Computed values

1. FeCo5Pd2 (11-20) surface (space group P3m1), 3.8 Å thick film: HSE12 (remark: doubtful: the cells may be in different spin or electronic states, so their differences needn't come from the stated change) magnetization M 1.79 μB/atom
2. ScZnIn (space group P63mc), (11-20) surface, 6.7 Å film: HSE06 vacuum work function 4.27 eV
3. FeIr3 (space group P4/mmm), Mg on the Ir site (site 1 of 2), 1 out of 24: PBEsol density of states within about 0.4 eV of the Fermi energy 1.054 states/eV per atom, net spin magnetization integrated over the cell 0.000 Bohr magnetons, max. atomic spin moment ms 2.328 Bohr magnetons
4. AgCu2 (space group P-3m1), Cd on the Ag site, 1 out of 9: r2SCAN cell parameter a 2.732 Å, length of lattice vector c 6.365 Å, mean dopant–neighbour distance over the 12 closest atoms 2.739 Å, relative change in volume per atom 0.719 %
5. MnFe5CoGe (space group Pm): r2SCAN magnetization M 2.23 μB/atom
6. hexagonal GaTe (space group P6_3/mmc), Sc on the Te site, 1 out of 16: rVV10 substitution energy E_sub 1.44 eV
7. Ta2Fe3Co (10-10) surface (space group P6_3/mmc), 12.2 Å thick film: LDA (remark: doubtful) vacuum work function 4.14 eV
8. PdCoNiAuIn6 (space group Pm): PBEsol+DMFT long-time d-shell moment in the paramagnet (maximum over sites) 0.275 Bohr magnetons, largest instantaneous d-shell magnetic moment 1.442 Bohr magnetons, quasiparticle mass renormalisation 1.327